First-principles data

| Compound | Space group | Method | Calculated band gap [eV] |
|---|---|---|---|
| Cd₃SnBr₈ | #166 | HSE06 | 2.67 |